crystal & space group & theory & density ρ [g/cm3] & formation energy with respect to competing phases [meV/atom] \\
\hline
Cu7GaAl6O14 & R-3 & HSEsol & 5.41 & 3 \\